Within PBE0-D3(BJ), gaseous PdCl is found to have a r(Pd-Cl) between the central atom and the ligand of 2.232 Å, an IAO partial charge of the central Pd atom of 0.51 e and a q_Bader(Pd), central atom of 0.50 e.